{"formula": "Sr₂BiGeS₅", "sg": "Cmc2₁, orthorhombic", "xc": "r2SCAN+rVV10", "states at Fermi level with spin-orbit coupling [per eV per atom]": 0.12}